DFT results

Formula; System; Theory; Remark; (0/-1) charge transition level above the VBM of amorphous InGaZnO₄ [eV]
interstitial O near the interface of amorphous SiO2 on amorphous InGaZnO4 (model 2); 6.3 Å into the amorphous InGaZnO4 from interface 2, bonded to 1 Ga + 1 In + 1 Zn at charge +2, bonded to 1 Ga + 1 In + 1 Zn at charge -2; r²SCAN; "one site in one model; a metastable level in HSE06; the glass itself may hold the carrier; the defect moves or rebonds away from this site; its depth differs with its charge; the same calculation in HSE06 missed its lab check"; 0.92